Simulation summary

## Janus SnSSe [P3m1]
PBE+D3(BJ) results
a: 3.754 Å
lattice constant c: 5.905 Å

## Cd3ZnS2Se2 [P3m1], Ag_Zn, site fraction 1/4
DFT (r2SCAN) results
a: 4.150 Å
lattice constant c: 13.82 Å
avg. dopant–NN distance (4 neighbors): 2.599 Å
per-atom volume change ΔV/V0: 0.602 %

## Li3Ga2AlS3O3 [P1]
WC results
computed bandgap energy: 2.29 eV

## TiGeSi(110) surface [F222], 8.5 Å thin film
DFT (PBE) results
average DOS within approximately ±0.2 eV of the Fermi level: 0.574 states/eV per atom

## WMo3S8 [Cm], 2D form, 1L
r²SCAN+rVV10 results
IP: 6.10 eV

## CoCu3(001) surface [C2/c], 5.3 Å thin film
DFT (PBE) results
net magnetization: 0.40 μ_B/atom

## indium(II) telluride (InTe), 2D form
DFT (PBEsol) results
IP: 5.49 eV

## Sc2InGaO6 [R3]
DFT (PBEsol) results
aggregate shear-wave velocity VS: 3.774 km/s
θD^el: 560.4 K

## W5Ge4Si6 [P1], neutral Vac_Ge (site 2 of 4), pure-element reservoirs, 30-atom supercell
DFT (PBE) results
remark: doubtful: it includes the strain energy of another functional's geometry
defect formation enthalpy ΔHf: 1.30 eV

## WGeSi(110) surface [I4mm], 11.6 Å thin film
DFT (PBE) results
mean NN distance: 2.568 Å
slab thickness d between the centres of the outermost atoms: 9.707 Å
shortest interatomic distance: 2.498 Å

## VSnSe4 [P2/m]
vdW-DF-cx results
remark: doubtful: it includes the strain energy of another functional's geometry
formation energy per atom: -0.49 eV atom⁻¹

## YAg4In [F-43m]
DFT (LDA) results
cell volume per atom: 18.7 A^3/atom

## In2GaAs3 [Imm2], (100) surface, 6.3 Å film
DFT (PBEsol) results
computed bandgap energy: 0.31 eV

## HfZr2Ni3Al3 [Amm2]
DFT (LDA) results
remark: doubtful: it includes the strain energy of another functional's geometry
formation energy per atom: -0.68 eV atom⁻¹

## C3Si5 [R3m], (11-20) surface, 6.4 Å film
WC results
remark: doubtful: it includes the strain energy of another functional's geometry
surface energy: 1.76 J/m2

## Au5CuSn6 [P-3m1], neutral Vac_Au (site 3 of 3), pure-element reservoirs, 36-atom supercell
DFT (PBEsol) results
defect formation enthalpy ΔHf: 0.56 eV

## Sc2BC2 [I4/mmm], Zr substituting for Sc, 1 in 10
DFT (r2SCAN) results
a: 3.341 Å
lattice constant c: 10.67 Å
avg. dopant–NN distance (5 neighbors): 2.336 Å
per-atom volume change ΔV/V0: 0.013 %

## anti-NiAs-type rhodium monoboride(10-10) surface, 8.7 Å thin film
DFT (PBE) results
average DOS within approximately ±0.2 eV of the Fermi level: 0.218 states/eV per atom

## alpha-Ga2O3 [R-3c], (10-11) surface, 4.1 Å film
DFT (PBE) results
conduction band minimum below the vacuum level: 4.68 eV
experimental value: Ga2O3 (C2/m): electron affinity = 4 eV (approximate)

## TlSbPBr(11-20) surface [R3m], 4.0 Å thin film
DFT (LDA) results
conduction band minimum below the vacuum level: 3.87 eV

## paraelectric antimony sulfide iodide, neutral Vac_Sb, pure-element reservoirs, 24-atom supercell
r²SCAN+D3(BJ) results
defect formation enthalpy ΔHf: 2.94 eV

## W [Im-3m]
PBE+rVV10L results
average DOS within approximately ±0.4 eV of the Fermi level: 0.460 states/eV per atom

## Cs2PdPt2Se4(110) surface [Fmmm], 11.4 Å thin film
DFT (r2SCAN) results
computed bandgap energy: 0.00 eV

## Zn3SO2 [Cmc21]
PET-OMat-S (machine-learned potential) results
cell volume per atom: 14.6 A^3/atom